At the LMBJ level, InGaAlP3 (space group Imm2) (remark: doubtful) shows an electron effective mass of 0.42 m_0. At the HISS+SOC level, ordered SnSe0.6Te0.4 (space group C2/m) shows a calculated bandgap of 0.00 eV.